According to r²SCAN+SOC, BaSr2(AsO4)2 in R-3m has a SOC-induced valence-band spin splitting of 0.00 meV, a coefficient α of the SOC-induced valence-band spin splitting of 0.00 eV Å, a SOC-induced conduction-band spin splitting of 0.00 meV and a conduction-band spin-splitting constant α of 0.00 eV Å. At the r²SCAN+rVV10 level, MgCrO4·5H2O in #2 shows a ⟨V_Bader⟩(Mg) of 4.6 Å^3, a ⟨V_Bader⟩(Cr) of 7.2 Å^3, a ⟨V_Bader⟩(O) of 17.2 Å^3 and a ⟨V_Bader⟩(H) of 1.8 Å^3.